Calculated properties

crystal & space group & method & computed lowest direct band-gap energy E_dir [eV] \\
\hline
Cs3K2AuAs2 & R-3m, #166 & DD-PBE0 & 1.888 \\